According to ωB97M-V//ωB97X-D3(BJ), the gas-phase dissociation MgH(OMe)⁺ → Mg(OMe) + H⁺ (remark: not checked against measurements) has a fragmentation energy at 0 K of 7.43 eV.
At the RPBE on r2SCAN+rVV10 geometries level, one Zn atom on free-standing pristine monolayer h-BN (remark: not checked against measurements) shows a permeation barrier across the sheet, referenced to the landing site of 8.08 eV.
According to HSE06+rVV10 on r2SCAN+rVV10 geometries, single Ag atom on unsupported 1H-phase WSe2 monolayer with one substitutional O at an upper-face Se site (remark: the same calculation in r2SCAN+rVV10 missed its lab check) has a −ΔE_ads at the most stable site, relative to the free atom of 0.66 eV, an energy at the penetration transition state, referenced to the free atom of 3.62 eV, an energy of the most strongly bound site measured from the adatom state on the pristine sheet of -0.05 eV and an energy at the through-sheet saddle point with respect to an adatom on the defect-free sheet of 4.23 eV.
According to transition-state theory on optB88-vdW//r2SCAN+rVV10, GaCl3 adsorbed on a full inhibitor layer of butanethiol (bound by BuSH → C4H9S* + ½ H2; 5.9 per nm²) on bare Mo(110) (1.54 nm² cell) (remark: not checked against measurements; with estimated vibrations) has a base-10 logarithm of the rate constant for desorption of the intact molecule in s⁻¹ at 150 °C of 11.6, a base-10 logarithm of the rate constant for desorption of the intact molecule in s⁻¹ at 250 °C of 12.5 and a base-10 logarithm of the rate constant for desorption of the intact molecule in s⁻¹ at 350 °C of 13.1.